First-principles data

We ran r²SCAN ΔSCF on r²SCAN+rVV10 geometries on a Br atom (bonded to 3 Ir of the surface; Br-surface Ir 2.54 to 2.80 Å) of reacted SiBr4 (split into Br2Si (on Ir and O) and 2 × Br (on Ir)) on Ir(111) surface with a 1/4 ML (2×2) oxygen overlayer in fcc hollow sites (adsorbate coverage of 0.98 per nm²) (remark: not checked against measurements; other products may be lower) and found that its core-level Br 3d5/2 binding-energy shift (relative to Br bonded to Si in gaseous SiBr4, after adding the adsorbate-free surface's work function) is -2.36 eV, its initial-state part of the Br 3d5/2 shift (relative to Br bonded to Si in gaseous SiBr4, after adding the adsorbate-free surface's work function) is 0.99 eV and its final-state (screening) part of the Br 3d5/2 shift (relative to Br bonded to Si in gaseous SiBr4, after adding the adsorbate-free surface's work function) is -3.35 eV.